DFT results

| crystal | space group | method | remark | enthalpy of mixing ΔH_mix from the P-4m2 end members GaAlP2 and GaAlN2 [meV per atom] |
|---|---|---|---|---|
| GaAlPN | I212121 | optB88-vdW | doubtful: it includes the strain energy of another functional's geometry | 148.1 |